Simulation summary

DFT-r2SCAN predicts that N in an interstitial position (N$_\text{i}$) in ferroelectric orthorhombic zirconium oxide has a shortest N–Zr separation, defect charge -3 of 2.07 Å.